reaction Co(CH2CHCH2)* → Co* + CH2CHCH2* on Co/Si-terminated CoSi(100) precovered with 15.4 Si per nm², 1.17 nm² of surface per periodic cell / harmonic transition-state theory on r2SCAN+rVV10//rev-vdW-DF2 (remark: the same calculation in rev-vdW-DF2 missed its lab check on clean surfaces' barriers; the surface itself rearranges; the layer rearranges into a higher form than its reference, and a lower one may exist; the energy of spin polarization is rev-vdW-DF2's; the slab's lower magnetic state isn't used) / log₁₀ of the forward rate constant kf (s⁻¹) at 200 °C: 2.5 / log₁₀ of the forward rate constant kf (s⁻¹) at 300 °C: 4.4 / log₁₀ of the forward rate constant kf (s⁻¹) at 400 °C: 5.7 / log10 of the backward rate constant in site⁻¹ s⁻¹ at 300 °C and unit coverages: -6.6
polar orthorhombic (Pca2_1) HfO2, Gd on 3.12% of cation sites, Sc on 3.12% of cation sites, compensating O vacancies on 1.56% of O sites, cell and ions relaxed to zero stress, single Hf30GdScO63 SQS cell, single-domain state, 1 along the long axis, 3 along P measured from the fluorite phase / r2SCAN+rVV10 (remark: not checked against measurements) / elastic modulus C44: 91 GPa / elastic modulus C55: 89 GPa / elastic modulus C66: 127 GPa
single Ti atom on free-standing monolayer 1H-WSe2 with a V_WSe6 vacancy complex (one W and its six Se neighbours missing) / HSE06+rVV10 on r2SCAN+rVV10 geometries (remark: the same calculation in r2SCAN+rVV10 missed its lab check; may not be converged; includes a lasting relaxation of the sheet; the empty opening is metastable) / relative energy of the permeation transition state (reference: isolated atom): -6.33 eV / energy difference between the penetration transition state and an adatom on the pristine sheet, positive if the transition state is higher: -4.97 eV
splitting of SiH3N(CH3)2* into co-products N(CH3)2* and SiH3* on the (110) face of tungsten / RPBE//rev-vdW-DF2 (remark: it probably has a faster way to split) / Ea from the adsorbed reactant: 0.44 eV / ETS − E(gas-phase reactant): -1.61 eV
a-InGaZnO (In:Ga:Zn = 1:3:2), O atom (bonded to 2 Ga and 1 Zn; 2.71 Å from the defect) at an O vacancy holding two H (charge 0; as two H on metals; the missing O was bonded to 1 Ga and 3 Zn; nearest metals Ga at 1.8 Å, Zn at 2.0 Å, Zn at 2.2 Å, Zn at 2.2 Å and Ga at 3.0 Å) / DFT (r2SCAN) (remark: not checked against measurements; a learned potential made the glass; with the core hole its sign may differ) / initial-state O 1s core-level binding energy shift relative to the O average in the defect-free film: 0.38 eV / ΔEB(O 1s, initial state) with respect to the same site in the defect-free cell: 0.29 eV
Se-site-doped 2H-WSe2 (P63/mmc) with an atomic ratio As/(Se + As) of 2.08% (6.7×10²⁰ cm⁻³), layered crystal in bulk form, neutral dopant superlattice, r2SCAN+rVV10 cell parameters of the undoped host, SOC excluded / LAK on r2SCAN+rVV10 geometries (remark: not checked against measurements) / calculated host bandgap before doping: 1.201 eV
thermal ALD of MoSi2 films on a (10-11)-oriented, Si-terminated hexagonal MoSi2 substrate by successive exposures to MoF6 and SiH4, doses: 10 Pa for 2 s then 100 Pa for 10 s, with 5 s purges / a mean-field microkinetic model on optB88-vdW//rev-vdW-DF2 (worse than guessing on published processes) (remark: this model missed its lab check; some by-products' volatility is assumed; saturation is unsure, as dense layers rebuild the surface; a dose's limit may be the assumed depth at some temperatures) / upper edge of the ALD window within the scanned range of 50 to 400 °C: 400 °C
monoclinic HfO2 (space group P21/c), Ru_i, charge +1, spin 1/2, about Ci symmetry, nucleus: Hf with 7 O at 2.03 to 2.28 Å, 3.3 Å from the atom with the most spin, mean of 2 alike / hybrid DFT (HSE06) (remark: hardly checked against measurements for such a metal; the isotropic part lacks core polarization) / isotropic hyperfine coupling constant of ¹⁷⁷Hf: -1.22 MHz / b(¹⁷⁷Hf) in A∥ = a + 2b: -0.07 MHz